| crystal | symmetry | method | result |
|---|---|---|---|
| C8H2Cu2N12O | C2/c | r2SCAN+rVV10 shifted to the HSE06 gap | direct absorption edge (α = 1 μm⁻¹) 4.20 eV; computed absorption threshold measured from the band-gap energy 0.74 eV; direct absorption edge (α = 10 μm⁻¹) 4.43 eV; direct-transition absorption coefficient α(589 nm) 0.00 per μm; η_max of an ideal 0.5 μm thick solar cell (direct transitions only) 0.3 % |
| Y4ScIn3 | R-3m | DFT (r2SCAN) | minimum Y–In interatomic distance 3.14 Å; minimum Y–Sc interatomic distance 3.33 Å |
| SrIrSi3 | I4mm | DFT (r2SCAN) | mean atoms-in-molecules (AIM) charge on Sr 1.36 e; mean atoms-in-molecules (AIM) charge on Ir -2.08 e; mean atoms-in-molecules (AIM) charge on Si 0.24 e |
| C10H16ClN3O3 | P-1 | r2SCAN+rVV10 | energy above the ground-state hull 255 meV atom⁻¹; cohesive energy 4.46 eV per atom; calculated density 1.49 g/cm3 |
| C6H9BrN4O | P-1 | r2SCAN+rVV10 shifted to the HSE06 gap | direct absorption edge (α = 1 μm⁻¹) 4.39 eV; computed absorption threshold measured from the band-gap energy 0.03 eV; direct absorption edge (α = 10 μm⁻¹) 5.23 eV; direct-transition absorption coefficient α(589 nm) 0.00 per μm; η_max of an ideal 0.5 μm thick solar cell (direct transitions only) 0.0 % |
| BaPt2O4 | I4_1/a | DFT (r2SCAN) | width of the photon-energy range with hyperbolic dispersion 0.00 eV; interband ε_2 averaged over 800–2500 nm 15 |
| Rb4Np3PuO12 | C2/m | r2SCAN+U | minimum Np–O interatomic distance 2.03 Å; minimum Pu–O interatomic distance 2.15 Å; minimum Rb–O interatomic distance 3.03 Å |
| CaYbInSe4 | Pnma | r2SCAN+rVV10 | number of 4p electrons per selenium atom in filled states 4.8; band center ε_4p − E_VBM of occupied Se states -1.53 eV |
| Li3PtSc3O8 | R-3m | DFT (r2SCAN) | effective mass of electrons in the (001) plane 0.78 m_0; c-axis electron effective mass 1.3 m_0 |
| Y2Pd5Pt5 | Pmmm | DFT (r2SCAN) | maximum ρλ over the transport axes 16.8 ×10⁻¹⁶ Ω m² |
| CaMg2Zn3 | P6_3/mmc | DFT (r2SCAN) | real part of the dielectric function at 633 nm -24; imaginary dielectric function ε_2(633 nm) 21 |
| ScPd14Au | P4/mmm | DFT (r2SCAN) | real part of the dielectric function at 633 nm -13; imaginary dielectric function ε_2(633 nm) 19 |
| Li3InF6 | P2_1/c | r2SCAN shifted to the HSE06 gap | direct absorption edge (α = 1 μm⁻¹) 7.79 eV; computed absorption threshold measured from the band-gap energy 0.10 eV; direct absorption edge (α = 10 μm⁻¹) 8.32 eV; direct-transition absorption coefficient α(589 nm) 0.00 per μm; η_max of an ideal 0.5 μm thick solar cell (direct transitions only) 0.0 % |
| Tl2Mg2US6 | C2/m | r2SCAN+rVV10 | number of 3p electrons per sulfur atom in filled states 4.7; band center ε_3p − E_VBM of occupied S states -1.77 eV |
| C17H18O3S | P-1 | r2SCAN+rVV10 | minimum H–O interatomic distance 0.98 Å; minimum C–H interatomic distance 1.08 Å; minimum C–O interatomic distance 1.36 Å; d_NN(C–C) 1.38 Å; minimum O–S interatomic distance 1.51 Å |
| ZrMoZn4 | F-43m | DFT (r2SCAN) | Drude plasma energy ħΩ_p 2.38 eV; r.m.s. Fermi speed 2.95 ×10⁵ m/s; λ × ρ_0 27.6 ×10⁻¹⁶ Ω m² |